Calculated properties

single gas-phase pair of neutral Zr and Pt atoms, lowest state found, referenced to the free atoms; scalar-relativistic Hartree-Fock (remark: not checked against measurements; lacks spin-orbit coupling, which matters here); interaction energy at a separation of 1.1 Å: 148.2 eV; interaction energy at a separation of 1.2 Å: 91.89 eV; interaction energy at a separation of 1.3 Å: 57.08 eV; interaction energy at a separation of 1.4 Å: 35.25 eV; interaction energy at a separation of 1.5 Å: 21.22 eV; interaction energy at a separation of 1.6 Å: 12.41 eV
C in place of one Ni atom 4.3 Å below the Al-terminated NiAl(100) surface, C relaxes off the site; BEEF-vdW on rescaled rev-vdW-DF2 geometries (remark: the same calculation in rev-vdW-DF2 missed its lab check on pure metals; the clean slab may be magnetic; run without spin, though it may be magnetic); E_sub (C vs. CH4(g) − 2 H2(g), Ni vs. FM solid Ni): 4.72 eV